First-principles data

When tetragonal ZrSnSi2O8 in I-4 (+1.5% isotropic strain within the (001) plane) is calculated with r2SCAN, the onset of strong absorption (10 per μm) is 4.253 eV, the reflectance at 589 nm is 12.09 %, the refractive index at 589 nm is 2.066, the extinction coefficient at 589 nm is 0.000, the refractive index at 193 nm is 2.293 and the extinction coefficient at 193 nm is 0.461.